Within r²SCAN with HSE06 band edges, AuZn on 3C-SiC(001) (remark: this method failed its lab check) is found to have an electron barrier of 0.15 eV and a hole barrier of 2.07 eV.